Na5Cr(PO4)2F2 in P-3 was studied in r2SCAN+U shifted to the HSE06 gap, where its lowest photon energy with direct absorption coefficient α_dir ≥ 1 μm⁻¹ equals 5.62 eV, its calculated absorption edge offset above Eg equals 0.37 eV, its lowest photon energy with direct absorption coefficient α_dir ≥ 10 μm⁻¹ equals 5.92 eV, its 589 nm absorption coefficient due to k-conserving transitions equals 0.00 per μm and its ideal PCE at 0.5 μm absorber thickness (direct transitions only) equals 0.0 %. Within r2SCAN shifted to the HSE06 gap with spin–orbit coupling, CsBe2SbCl8 in R-3 is found to have a lowest photon energy with direct absorption coefficient α_dir ≥ 1 μm⁻¹ of 4.04 eV, a calculated absorption edge offset above Eg of 0.12 eV, a lowest photon energy with direct absorption coefficient α_dir ≥ 10 μm⁻¹ of 4.04 eV, a 589 nm absorption coefficient due to k-conserving transitions of 0.00 per μm and an ideal PCE at 0.5 μm absorber thickness (direct transitions only) of 0.0 %. trigonal Cs3Pb2PaO6 in P-3m1 was studied in r2SCAN shifted to the HSE06 gap, where its lowest photon energy with direct absorption coefficient α_dir ≥ 1 μm⁻¹ equals 3.74 eV, its calculated absorption edge offset above Eg equals 0.05 eV, its lowest photon energy with direct absorption coefficient α_dir ≥ 10 μm⁻¹ equals 3.97 eV, its 589 nm absorption coefficient due to k-conserving transitions equals 0.00 per μm and its ideal PCE at 0.5 μm absorber thickness (direct transitions only) equals 0.4 %. Within r2SCAN shifted to the HSE06 gap, rhombohedral Na3Sc3GeO8 in R-3m is found to have a lowest photon energy with direct absorption coefficient α_dir ≥ 1 μm⁻¹ of 4.76 eV, a calculated absorption edge offset above Eg of 0.09 eV, a lowest photon energy with direct absorption coefficient α_dir ≥ 10 μm⁻¹ of 6.22 eV, a 589 nm absorption coefficient due to k-conserving transitions of 0.00 per μm and an ideal PCE at 0.5 μm absorber thickness (direct transitions only) of 0.0 %. triclinic CsTa2(P3O10)(PO4)2 in P-1 was studied in r2SCAN shifted to the HSE06 gap, where its lowest photon energy with direct absorption coefficient α_dir ≥ 1 μm⁻¹ equals 5.08 eV, its calculated absorption edge offset above Eg equals 0.45 eV, its lowest photon energy with direct absorption coefficient α_dir ≥ 10 μm⁻¹ equals 5.39 eV, its 589 nm absorption coefficient due to k-conserving transitions equals 0.00 per μm and its ideal PCE at 0.5 μm absorber thickness (direct transitions only) equals 0.0 %. Ag2CdGeCl6 in R3 was studied in r2SCAN+rVV10 shifted to the HSE06 gap, where its lowest photon energy with direct absorption coefficient α_dir ≥ 1 μm⁻¹ equals 3.90 eV, its calculated absorption edge offset above Eg equals 0.26 eV, its lowest photon energy with direct absorption coefficient α_dir ≥ 10 μm⁻¹ equals 4.15 eV, its 589 nm absorption coefficient due to k-conserving transitions equals 0.00 per μm and its ideal PCE at 0.5 μm absorber thickness (direct transitions only) equals 0.1 %. monoclinic C2H10MgN8O4 in P21/c was studied in r2SCAN+rVV10 shifted to the HSE06 gap, where its lowest photon energy with direct absorption coefficient α_dir ≥ 1 μm⁻¹ equals 6.74 eV, its calculated absorption edge offset above Eg equals 0.04 eV, its lowest photon energy with direct absorption coefficient α_dir ≥ 10 μm⁻¹ equals 6.95 eV, its 589 nm absorption coefficient due to k-conserving transitions equals 0.00 per μm and its ideal PCE at 0.5 μm absorber thickness (direct transitions only) equals 0.0 %. orthorhombic ZnGaF5 in Immm was studied in r2SCAN shifted to the HSE06 gap, where its lowest photon energy with direct absorption coefficient α_dir ≥ 1 μm⁻¹ equals 7.71 eV, its calculated absorption edge offset above Eg equals 1.15 eV, its lowest photon energy with direct absorption coefficient α_dir ≥ 10 μm⁻¹ equals 8.27 eV, its 589 nm absorption coefficient due to k-conserving transitions equals 0.00 per μm and its ideal PCE at 0.5 μm absorber thickness (direct transitions only) equals 0.0 %. Within r2SCAN shifted to the HSE06 gap with spin–orbit coupling, rhombohedral K4La3BiS8 in R-3m is found to have a lowest photon energy with direct absorption coefficient α_dir ≥ 1 μm⁻¹ of 3.13 eV, a calculated absorption edge offset above Eg of 0.18 eV, a lowest photon energy with direct absorption coefficient α_dir ≥ 10 μm⁻¹ of 3.16 eV, a 589 nm absorption coefficient due to k-conserving transitions of 0.00 per μm and an ideal PCE at 0.5 μm absorber thickness (direct transitions only) of 3.0 %. triclinic C16H12BrNO in P-1 was studied in r2SCAN+rVV10 shifted to the HSE06 gap, where its lowest photon energy with direct absorption coefficient α_dir ≥ 1 μm⁻¹ equals 3.77 eV, its calculated absorption edge offset above Eg equals 0.14 eV, its lowest photon energy with direct absorption coefficient α_dir ≥ 10 μm⁻¹ equals 3.83 eV, its 589 nm absorption coefficient due to k-conserving transitions equals 0.00 per μm and its ideal PCE at 0.5 μm absorber thickness (direct transitions only) equals 0.4 %. Cs3BaPb2F9 in P-3m1 was studied in r2SCAN shifted to the HSE06 gap, where its lowest photon energy with direct absorption coefficient α_dir ≥ 1 μm⁻¹ equals 5.12 eV, its calculated absorption edge offset above Eg equals 0.05 eV, its lowest photon energy with direct absorption coefficient α_dir ≥ 10 μm⁻¹ equals 5.36 eV, its 589 nm absorption coefficient due to k-conserving transitions equals 0.00 per μm and its ideal PCE at 0.5 μm absorber thickness (direct transitions only) equals 0.0 %. Within r2SCAN shifted to the HSE06 gap, monoclinic Rb2Sr2WO6 in C2/m is found to have a lowest photon energy with direct absorption coefficient α_dir ≥ 1 μm⁻¹ of 5.14 eV, a calculated absorption edge offset above Eg of 0.46 eV, a lowest photon energy with direct absorption coefficient α_dir ≥ 10 μm⁻¹ of 5.29 eV, a 589 nm absorption coefficient due to k-conserving transitions of 0.00 per μm and an ideal PCE at 0.5 μm absorber thickness (direct transitions only) of 0.0 %. tetragonal CsBaUO4 in I4mm was studied in r2SCAN+U shifted to the HSE06 gap, where its lowest photon energy with direct absorption coefficient α_dir ≥ 1 μm⁻¹ equals 5.01 eV, its calculated absorption edge offset above Eg equals 1.43 eV, its lowest photon energy with direct absorption coefficient α_dir ≥ 10 μm⁻¹ equals 5.56 eV, its 589 nm absorption coefficient due to k-conserving transitions equals 0.00 per μm and its ideal PCE at 0.5 μm absorber thickness (direct transitions only) equals 0.1 %. Within r2SCAN+U shifted to the HSE06 gap, orthorhombic Na2MnTiF8 in Cmmm is found to have a lowest photon energy with direct absorption coefficient α_dir ≥ 1 μm⁻¹ of 2.88 eV, a calculated absorption edge offset above Eg of 0.01 eV, a lowest photon energy with direct absorption coefficient α_dir ≥ 10 μm⁻¹ of 2.91 eV, a 589 nm absorption coefficient due to k-conserving transitions of 0.00 per μm and an ideal PCE at 0.5 μm absorber thickness (direct transitions only) of 4.3 %. Within r2SCAN shifted to the HSE06 gap, monoclinic TlPbO(AsO4) in C2/c is found to have a lowest photon energy with direct absorption coefficient α_dir ≥ 1 μm⁻¹ of 3.77 eV, a calculated absorption edge offset above Eg of 0.11 eV, a lowest photon energy with direct absorption coefficient α_dir ≥ 10 μm⁻¹ of 4.07 eV, a 589 nm absorption coefficient due to k-conserving transitions of 0.00 per μm and an ideal PCE at 0.5 μm absorber thickness (direct transitions only) of 0.3 %. Cu2Zn(SO3)2·2H2O in P21/c was studied in r2SCAN shifted to the HSE06 gap, where its lowest photon energy with direct absorption coefficient α_dir ≥ 1 μm⁻¹ equals 5.71 eV, its calculated absorption edge offset above Eg equals 0.19 eV, its lowest photon energy with direct absorption coefficient α_dir ≥ 10 μm⁻¹ equals 5.78 eV, its 589 nm absorption coefficient due to k-conserving transitions equals 0.00 per μm and its ideal PCE at 0.5 μm absorber thickness (direct transitions only) equals 0.0 %. C15H16N2O in Cc was studied in r2SCAN+rVV10 shifted to the HSE06 gap, where its lowest photon energy with direct absorption coefficient α_dir ≥ 1 μm⁻¹ equals 4.03 eV, its calculated absorption edge offset above Eg equals 0.01 eV, its lowest photon energy with direct absorption coefficient α_dir ≥ 10 μm⁻¹ equals 4.36 eV, its 589 nm absorption coefficient due to k-conserving transitions equals 0.00 per μm and its ideal PCE at 0.5 μm absorber thickness (direct transitions only) equals 0.0 %. Within r2SCAN+rVV10 shifted to the HSE06 gap, C5HN7 in P21/c is found to have a lowest photon energy with direct absorption coefficient α_dir ≥ 1 μm⁻¹ of 3.70 eV, a calculated absorption edge offset above Eg of 0.01 eV, a lowest photon energy with direct absorption coefficient α_dir ≥ 10 μm⁻¹ of 3.85 eV, a 589 nm absorption coefficient due to k-conserving transitions of 0.00 per μm and an ideal PCE at 0.5 μm absorber thickness (direct transitions only) of 0.6 %. Within r2SCAN+U shifted to the HSE06 gap, monoclinic Ni2Co(PO4)2 in P21 is found to have a lowest photon energy with direct absorption coefficient α_dir ≥ 1 μm⁻¹ of 4.87 eV, a calculated absorption edge offset above Eg of 0.13 eV, a lowest photon energy with direct absorption coefficient α_dir ≥ 10 μm⁻¹ of 5.59 eV, a 589 nm absorption coefficient due to k-conserving transitions of 0.00 per μm and an ideal PCE at 0.5 μm absorber thickness (direct transitions only) of 0.0 %. Cs3TlMg2Br8 in P-3m1 was studied in r2SCAN+rVV10 shifted to the HSE06 gap, where its lowest photon energy with direct absorption coefficient α_dir ≥ 1 μm⁻¹ equals 5.00 eV, its calculated absorption edge offset above Eg equals 0.09 eV, its lowest photon energy with direct absorption coefficient α_dir ≥ 10 μm⁻¹ equals 5.03 eV, its 589 nm absorption coefficient due to k-conserving transitions equals 0.00 per μm and its ideal PCE at 0.5 μm absorber thickness (direct transitions only) equals 0.0 %. LiTa2SbO8 in Cmmm was studied in r2SCAN shifted to the HSE06 gap, where its lowest photon energy with direct absorption coefficient α_dir ≥ 1 μm⁻¹ equals 4.77 eV, its calculated absorption edge offset above Eg equals 0.70 eV, its lowest photon energy with direct absorption coefficient α_dir ≥ 10 μm⁻¹ equals 5.91 eV, its 589 nm absorption coefficient due to k-conserving transitions equals 0.00 per μm and its ideal PCE at 0.5 μm absorber thickness (direct transitions only) equals 0.0 %. triclinic C18H15ClN2O2 in P-1 was studied in r2SCAN+rVV10 shifted to the HSE06 gap, where its lowest photon energy with direct absorption coefficient α_dir ≥ 1 μm⁻¹ equals 4.08 eV, its calculated absorption edge offset above Eg equals 0.02 eV, its lowest photon energy with direct absorption coefficient α_dir ≥ 10 μm⁻¹ equals 4.12 eV, its 589 nm absorption coefficient due to k-conserving transitions equals 0.00 per μm and its ideal PCE at 0.5 μm absorber thickness (direct transitions only) equals 0.0 %. Within r2SCAN+rVV10 shifted to the HSE06 gap, PuF4 in Fmmm is found to have a lowest photon energy with direct absorption coefficient α_dir ≥ 1 μm⁻¹ of 3.99 eV, a calculated absorption edge offset above Eg of 0.07 eV, a lowest photon energy with direct absorption coefficient α_dir ≥ 10 μm⁻¹ of 5.80 eV, a 589 nm absorption coefficient due to k-conserving transitions of 0.00 per μm and an ideal PCE at 0.5 μm absorber thickness (direct transitions only) of 0.0 %. Tb2Hf2O5S2 in I4/mmm was studied in r2SCAN shifted to the HSE06 gap (remark: 4f levels left out), where its lowest photon energy with direct absorption coefficient α_dir ≥ 1 μm⁻¹ equals 3.72 eV, its calculated absorption edge offset above Eg equals 0.22 eV, its lowest photon energy with direct absorption coefficient α_dir ≥ 10 μm⁻¹ equals 4.87 eV, its 589 nm absorption coefficient due to k-conserving transitions equals 0.00 per μm and its ideal PCE at 0.5 μm absorber thickness (direct transitions only) equals 0.4 %. Within r2SCAN shifted to the HSE06 gap, tetragonal CaSO4 in I41/a is found to have a lowest photon energy with direct absorption coefficient α_dir ≥ 1 μm⁻¹ of 8.55 eV, a calculated absorption edge offset above Eg of 0.29 eV, a lowest photon energy with direct absorption coefficient α_dir ≥ 10 μm⁻¹ of 8.73 eV, a 589 nm absorption coefficient due to k-conserving transitions of 0.00 per μm and an ideal PCE at 0.5 μm absorber thickness (direct transitions only) of 0.0 %. trigonal KCdZn2(BO3)2F in P-31c was studied in r2SCAN shifted to the HSE06 gap, where its lowest photon energy with direct absorption coefficient α_dir ≥ 1 μm⁻¹ equals 5.31 eV, its calculated absorption edge offset above Eg equals 0.68 eV, its lowest photon energy with direct absorption coefficient α_dir ≥ 10 μm⁻¹ equals 6.35 eV, its 589 nm absorption coefficient due to k-conserving transitions equals 0.00 per μm and its ideal PCE at 0.5 μm absorber thickness (direct transitions only) equals 0.0 %. Within r2SCAN+U+rVV10 shifted to the HSE06 gap, CdMn2SnCl8 in P2/m is found to have a lowest photon energy with direct absorption coefficient α_dir ≥ 1 μm⁻¹ of 3.93 eV, a calculated absorption edge offset above Eg of 0.26 eV, a lowest photon energy with direct absorption coefficient α_dir ≥ 10 μm⁻¹ of 4.18 eV, a 589 nm absorption coefficient due to k-conserving transitions of 0.00 per μm and an ideal PCE at 0.5 μm absorber thickness (direct transitions only) of 0.1 %. Within r2SCAN+rVV10 shifted to the HSE06 gap, tetragonal NaLi2CuBr4 in I-42m is found to have a lowest photon energy with direct absorption coefficient α_dir ≥ 1 μm⁻¹ of 4.14 eV, a calculated absorption edge offset above Eg of 0.10 eV, a lowest photon energy with direct absorption coefficient α_dir ≥ 10 μm⁻¹ of 5.72 eV, a 589 nm absorption coefficient due to k-conserving transitions of 0.00 per μm and an ideal PCE at 0.5 μm absorber thickness (direct transitions only) of 0.0 %. monoclinic KSbF5 in Cm was studied in r2SCAN shifted to the HSE06 gap, where its lowest photon energy with direct absorption coefficient α_dir ≥ 1 μm⁻¹ equals 5.05 eV, its calculated absorption edge offset above Eg equals 0.34 eV, its lowest photon energy with direct absorption coefficient α_dir ≥ 10 μm⁻¹ equals 6.22 eV, its 589 nm absorption coefficient due to k-conserving transitions equals 0.00 per μm and its ideal PCE at 0.5 μm absorber thickness (direct transitions only) equals 0.0 %. orthorhombic RbPb2LaCl8 in Pmmm was studied in r2SCAN shifted to the HSE06 gap with spin–orbit coupling, where its lowest photon energy with direct absorption coefficient α_dir ≥ 1 μm⁻¹ equals 4.35 eV, its calculated absorption edge offset above Eg equals 0.47 eV, its lowest photon energy with direct absorption coefficient α_dir ≥ 10 μm⁻¹ equals 4.52 eV, its 589 nm absorption coefficient due to k-conserving transitions equals 0.00 per μm and its ideal PCE at 0.5 μm absorber thickness (direct transitions only) equals 0.0 %. Within r2SCAN+U shifted to the HSE06 gap, trigonal ScCrTeO6 in P-31c is found to have a lowest photon energy with direct absorption coefficient α_dir ≥ 1 μm⁻¹ of 4.43 eV, a calculated absorption edge offset above Eg of 0.31 eV, a lowest photon energy with direct absorption coefficient α_dir ≥ 10 μm⁻¹ of 5.83 eV, a 589 nm absorption coefficient due to k-conserving transitions of 0.00 per μm and an ideal PCE at 0.5 μm absorber thickness (direct transitions only) of 0.0 %. Within r2SCAN+U shifted to the HSE06 gap, CdMn2O4 in I41/amd is found to have a lowest photon energy with direct absorption coefficient α_dir ≥ 1 μm⁻¹ of 2.98 eV, a calculated absorption edge offset above Eg of 0.11 eV, a lowest photon energy with direct absorption coefficient α_dir ≥ 10 μm⁻¹ of 4.56 eV, a 589 nm absorption coefficient due to k-conserving transitions of 0.00 per μm and an ideal PCE at 0.5 μm absorber thickness (direct transitions only) of 4.5 %.